Simulation summary

Q: What does vdW-DF-C09 give for a substitutional iron impurity at the cobalt site (site 3 of 3) in Co4 Mn1 Ni3 (P-4m2) (with 6.25% iron)?
A: The density of states within about 0.4 eV of the Fermi level is 1.200 states/eV per atom, the spin polarisation near the Fermi level is -20.02 %, the net spin moment of the cell is 43.81 μB and the largest spin moment on one atom is 2.767 μB.

Task: estimate the PW91 result for Bi1 Cs1 O3 (Pm-3m).
Answer: density of states within about 0.4 eV of the Fermi level 0.449 states/eV per atom

Q: What does DFT-PBEsol give for a substitutional arsenic impurity at the antimony site in half-Heusler NbCoSb (1 out of 8)?
A: The density of states within about 0.4 eV of the Fermi level is 1.006 states/eV per atom, the spin polarisation near the Fermi level is 1.10 %, the net spin moment of the cell is 0.582 μB and the largest spin moment on one atom is 0.174 μB.

Task: estimate the GFN1-xTB (tight binding) result for a neutral selenium monovacancy (site 3 of 7) in S1 Se7 Ti1 Zr3 (P3m1) (cell size N_atoms = 36) (remark: doubtful: it relaxed to a cell whose proportions differ from the given one's by over 8%).
Answer: density of states within about 0.4 eV of the Fermi level 0.796 states/eV per atom